Computed values

MgVF<sub>6</sub> [Fm-3m] / r2SCAN / total magnetic moment per atom: 0.12 μ_B/atom
CrVZrN<sub>3</sub> [P3m1] / LDA / total magnetic moment per atom: 0.34 μ_B/atom
Cu<sub>2</sub>MnHfS<sub>4</sub> [I-42m], +1% biaxial strain parallel to (010) / vdW-DF-C09 / total magnetic moment per atom: 0.00 μ_B/atom
Fe<sub>6</sub>BSi<sub>2</sub> [P-62m] / LDA / total magnetic moment per atom: 1.30 μ_B/atom
TaRhCoZn [F-43m], +2.4% biaxial strain parallel to (110) / TM / total magnetic moment per atom: 0.25 μ_B/atom
Co<sub>2</sub>Pt<sub>7</sub> [P-31m] / BLYP / total magnetic moment per atom: 0.67 μ_B/atom
CaMnSb<sub>2</sub> [P4/nmm], +1.5% biaxial strain parallel to (001) / r2SCAN / total magnetic moment per atom: 0.00 μ_B/atom
CoGaB<sub>2</sub>O<sub>6</sub> [R-3], AFM stacking of FM (0001) layers / HSE06 / total magnetic moment per atom: 0.00 μ_B/atom
BaMnSb2O8 [C2/m], spins parallel / r2SCAN / total magnetic moment per atom: 0.25 μ_B/atom
TiCu2Al [P4/mmm] / r²SCAN+SOC / total magnetic moment per atom: 0.23 μ_B/atom
iron cyanamide (FeCN<sub>2</sub>) [P-6m2] / PBEsol / total magnetic moment per atom: 0.00 μ_B/atom
Co<sub>3</sub>Ni<sub>2</sub>Cu<sub>2</sub> [R3m], P = 6 GPa / r2SCAN / total magnetic moment per atom: 0.96 μ_B/atom
Fe<sub>5</sub>Al<sub>3</sub> [Cmmm], [001] axis strained uniaxially by +0.75% / BEEF-vdW / total magnetic moment per atom: 0.95 μ_B/atom
Cs<sub>2</sub>MnCl<sub>5</sub>Br [I4mm], spiral order, spins rotating in 120° steps / HSE12s / total magnetic moment per atom: 0.00 μ_B/atom
Fe<sub>5</sub>Ga<sub>3</sub> [Cmmm] / r2SCAN / total magnetic moment per atom: 1.41 μ_B/atom
NdIrSb [I41md] / HSE06 / total magnetic moment per atom: 1.06 μ_B/atom
Mn<sub>3</sub>FePb<sub>2</sub>F<sub>12</sub> [C2] / r²SCAN+rVV10 / total magnetic moment per atom: 1.06 μ_B/atom
Ru<sub>2</sub>CoSi [F-43m] / HSE06 / total magnetic moment per atom: 1.20 μ_B/atom
RhCo2Ni [Pmm2] / PBEsol / total magnetic moment per atom: 1.19 μ_B/atom
C<sub>10</sub>H<sub>14</sub>N<sub>4</sub>NiO<sub>10</sub> [P-1], P = 2 GPa / vdW-DF-cx / total magnetic moment per atom: 0.05 μ_B/atom
FeNb<sub>2</sub>Se<sub>6</sub> [C2/m] / HISS / total magnetic moment per atom: 0.37 μ_B/atom
Ba<sub>2</sub>MgRhO<sub>6</sub> [Fm-3m] / rSCAN (remark: not the ground state) / total magnetic moment per atom: 0.30 μ_B/atom
Ru<sub>6</sub>Co<sub>4</sub>CuNi [P3m1] / r²SCAN+rVV10 / total magnetic moment per atom: 0.69 μ_B/atom
MnGeI<sub>4</sub> [C2/m] / rVV10 / total magnetic moment per atom: 0.83 μ_B/atom